Calculated properties

DFT (r2SCAN) run on N on O's site near the interface of amorphous Al2O3 on ZnO(11-20), ZnO side of interface 1, d = 2.3 Å (remark: one site in one model; shallow levels aren't counted) finished: lowest-energy charge state with the Fermi level at the ZnO valence band edge = 2 e, charge state with the lowest formation energy for EF at the CBM of ZnO = -1 e